Computed values

| compound | space group | system | theory | remark | ⁶⁹Ga quadrupolar coupling constant CQ [MHz] | local spin population from Voronoi analysis [electrons] |
|---|---|---|---|---|---|---|
| wurtzite GaN | P63mc | Li on Ga's site next to Mn on Ga's site, charge +1, spin 1/2, about Cs symmetry, nucleus: Ga with 4 N at 1.93 to 2.02 Å, 3.2 Å from the atom with the most spin, mean of 2 alike | PBEsol on HSE06 geometries | the ground state is unsure; may not be the lowest state of this charge; may be spin-contaminated | 20.5 | 0.010 |